DD-RSH-CAM run on diamond (C), substitutional Er atom finished: d_min(Er–C), q = -1 = 1.94 angstrom, Δr(Er) from the lattice site, q = -1 = 0.10 angstrom